ZnInGaO4 (R3m, No. 160), Al_i, ordered model, charge +3 / HSE06 (remark: its small supercell probably lowers the symmetry) / shortest Al–O interatomic distance: 1.76 Å / k_stretch(Al–O) for the nearest O: 14.6 eV/Å² / d(Al–O) for the 2nd closest O atom: 1.82 Å / radial Al–O force constant kr (2nd closest neighbouring O atom): 9.0 eV/Å² / separation between aluminum and its 3rd closest neighbouring oxygen atom: 1.84 Å / k_stretch(Al–O) for the 3rd nearest O: 8.2 eV/Å²